Simulation summary

Q: What does LDA give for Ti2CN (P3m1) (-1.2% uniaxial strain along [0001])?
A: The electronic density of states near the Fermi level (within about 0.4 eV) is 0.304 states/eV per atom.

Q: What does PBEsol give for Ni2PdPtGe4 (Pm)?
A: The minimum first-shell coordination distance d_min of Ge is 2.369 Å and the maximum first-shell Ge–neighbour separation r_max is 2.906 Å.

Task: estimate the PBEsol result for Na2CuP (Cmcm) (+2.4% uniaxial strain along [100], other dimensions held).
Answer: electron effective mass 0.25 m₀

Task: estimate the PBE0@PBE result for OICl (R-3).
Answer: calculated bandgap 2.81 eV